Simulation summary

| formula | symmetry | method | result |
|---|---|---|---|
| BiB2O3F3 | P1, no. 1 | HSE06 | computed direct band gap 5.84 eV; density 4.98 g/cm3; decomposition energy (negative if stable) 46 meV per atom |
| SrSb | P6_3/mmc, no. 194 | r²SCAN | computed direct band gap 0.17 eV |